[LDA (VWN)] cubic PuRh3 in Pm-3m, cubic, (111) slab, 11.4 Å film: DOS within ~0.2 eV of E_F = 4.559 states/eV per atom
[DFT (PBEsol)] YScPd in Pnma, (001) surface, 16.6 Å film: DOS within ~0.2 eV of E_F = 1.216 states/eV per atom